{"formula": "4H-SiC", "case": "Mn at the Si position (Mn_Si), 4H, Si(k) site, charge state -2, 5 unpaired electrons, free-carrier scattering neglected, defect concentration 1 × 10²⁰ cm⁻³, directionally averaged", "xc": "r2SCAN + T-matrix and Boltzmann transport", "remark": "this method missed its lab check on dopants that give free carriers; the defect's scattering is probably a little low; leaves out scattering by the defect's spin or reorientation", "lattice contribution to thermal conductivity at 300 K including boundary scattering with L_b = 20 nm [W/m-K]": 24.8, "lattice contribution to thermal conductivity at 300 K including boundary scattering with L_b = 100 nm [W/m-K]": 52.4, "lattice contribution to thermal conductivity at 300 K including boundary scattering with L_b = 1000 nm [W/m-K]": 96.7}